First-principles data

Al3B3As4Sb2 (P3m1); M06-SX; theoretical HOMO-LUMO gap 0.140 eV
Nb8Ir (I4/mmm), (110) slab, slab thickness = 20.5 Å; DFT-HSE06; E_vac − E_F 4.62 eV
Ba4Sr5Ir (I4/mmm), neutral interstitial Ir (Ir_i), periodic cell with 30 atoms; vdW-DF-cx; mean density of states in a window of roughly ±0.4 eV centred on E_F 0.829 states/eV per atom
TlPS3 (Immm), (110) slab, slab thickness = 10.2 Å; optB88-vdW; electron affinity (EA) 3.99 eV
PtPd12In3 (P4/mmm), Hg substituting for In (site 1 of 2), 1 in 6; PET-OMat-S (machine-learned potential); substitution energy E_sub 1.36 eV
LaPtRhGe2 (P4/nmm), (100) slab, slab thickness = 6.4 Å; BEEF-vdW; mean density of states in a window of roughly ±0.2 eV centred on E_F 0.776 states/eV per atom
Cs2ThBr6 (Fm-3m); DFT-HSE06; volume 42.2 Å3/atom
NbSe2ICl (P-1), neutral Cl vacancy, 30-atom cell, from the pure elements; SevenNet-l3i5+D3(BJ) (machine-learned potential); energy of formation 2.20 eV
MgCoPd6 (P4/mmm); DFT-r2SCAN; mean density of states in a window of roughly ±0.4 eV centred on E_F 0.854 states/eV per atom; spin polarization around the Fermi energy -27.13 %; largest on-site spin moment 2.235 μB
VNbO4 (C2/m); PBEsol+DMFT; largest paramagnetic-state d-shell local moment at long times 1.919 μB; largest unscreened (instantaneous) d-shell local moment 2.136 μB
chromium metal (Pm-3n), (001) slab, slab thickness = 12.9 Å; DFT (LDA) (remark: doubtful: it includes the strain energy of another functional's geometry); γ_surf 3.92 J m⁻²; vs expt.: Cr (Im-3m): mean surface energy 2.3 J/m² (solid-vapor, at the melting point)
1T-tantalum(IV) sulfide (P-3m1), Cr-for-Ta substitution (CrTa), on 1 of 9 sublattice sites; r²SCAN+rVV10; mean density of states in a window of roughly ±0.4 eV centred on E_F 0.411 states/eV per atom; spin polarization around the Fermi energy -4.12 %; total spin magnetic moment of the cell 2.501 μB; largest on-site spin moment 2.624 μB